We ran G0W0@r²SCAN, before the exciton on cubic BaZrO3 (Pm-3m) and found that its calculated G₀W₀ quasiparticle gap (excitonic effects neglected) is 5.16 eV.
We ran G0W0@r²SCAN, before the exciton on CdAlSbS (Pmn2_1, no. 31) and found that its calculated G₀W₀ quasiparticle gap (excitonic effects neglected) is 1.62 eV.
When Mg2ZnS3 (Cc, no. 9) is calculated with G0W0@r²SCAN, before the exciton, the calculated G₀W₀ quasiparticle gap (excitonic effects neglected) is 4.83 eV.
We ran G0W0@r²SCAN, before the exciton on chalcopyrite MgGeAs2 and found that its calculated G₀W₀ quasiparticle gap (excitonic effects neglected) is 1.70 eV.